Computed values

Compound	Space group	Theory	Remark	Formation enthalpy [eV/atom]	experimental value
Hf₂ZrNi₂Si₃	C2/m	LDA	doubtful: it includes the strain energy of another functional's geometry	-0.96	-
Mo₂Cr	P3̄m1	LDA	doubtful: it includes the strain energy of another functional's geometry	0.11	-
Zr₄AsSe₃S₂	C2/m	r2SCAN+D3(BJ)-ATM	doubtful: it includes the strain energy of another functional's geometry	-1.62	-
Zr2I2BrCl	P1	vdW-DF3-opt1	-	-1.49	-
MnP-type palladium monosilicide	-	r²SCAN	-	-0.51	formation enthalpy = -54 kJ/mol
CaAgGe2	P21/m	PET-OMat-S (machine-learned potential)	-	-0.35	-
Pb₃SnS₄	P2₁/m	LDA	doubtful: it includes the strain energy of another functional's geometry	-0.58	-
Rb₂HOCl	P2₁/m	r²SCAN	-	-1.73	-
Ga8Sn	I4/mmm	LDA	-	0.05	-
TaWCo4	P63mc	r2SCAN+rVV10	-	0.05	-
CuHfP₂	P4/nmm	WC	-	-0.78	-
Mg₂Zn₂Se₃Te	Cm	MACE-MPA-0 (machine-learned potential)	-	-0.90	-
Pt₂Ni₃GeSi₃	Amm2	GGA-PBEsol	-	-0.46	-
Hf₄Ti₃C₂N₅	R3m	MS0	doubtful: it includes the strain energy of another functional's geometry	-1.55	-
CaIn2Ge2	P-3m1	r2SCAN+D3(BJ)-ATM	doubtful: it includes the strain energy of another functional's geometry	-0.38	-
magnesium orthogermanate (Mg₂GeO₄)	P3̄m1	LDA	-	-2.63	-
LaCu₂GaGe	P4/nmm	r2SCAN+SOC	-	-0.57	-
Pd3AuSn6	R-3m	TM	doubtful: it includes the strain energy of another functional's geometry	-0.42	-
Cs₄CuBr₃	Cmmm	MS1	-	-1.33	-
CsTaSBr4	C2	r²SCAN	doubtful: it includes the strain energy of another functional's geometry	-1.50	-
Ca2Bi3	C2/m	r²SCAN	-	-0.72	-
BaRuZnP	P4/nmm	BEEF-vdW	doubtful: it includes the strain energy of another functional's geometry	-0.65	-
CsLiAg₂Br₄	I222	r2SCAN+D3(BJ)	doubtful: it includes the strain energy of another functional's geometry	-1.27	-
RuCo₄Cu₉	P6̄m2	rVV10	doubtful: it includes the strain energy of another functional's geometry	0.18	-
Na₂Sc₂Ti₃SnO₁₂	R3	r²SCAN	-	-3.06	-
Cu₄In₄Se₅S₃	Imm2	WC	doubtful: it includes the strain energy of another functional's geometry	-0.42	-
MgZn₃Si₄N₈	C2	PET-OMat-S+D3(BJ) (machine-learned potential)	-	-1.04	-
pilsenite (Bi4Te3)	R-3m	GGA-PBEsol	-	-0.16	-
SrYCuS₃	P2₁/m	GGA-PBEsol	-	-1.75	-
Ba₂LaRuS₃O₃	Fmm2	r²SCAN	-	-2.04	-
Ti₂Ni₂GeSi	Pmc2₁	r2SCAN+rVV10	-	-0.81	-
AlInB₄N₂Sb₄	Cm	TPSS	doubtful: it includes the strain energy of another functional's geometry	0.14	-